Simulation summary

the gas-phase dissociative electron attachment e⁻ + Ag(dmae) → Ag + dmae⁻, dmae: 2-dimethylaminoethoxo by B2GP-PLYP-D3(BJ)//ωB97X-D3(BJ) (remark: not checked against measurements) => thermochemical threshold energy at 0 K 0.47 eV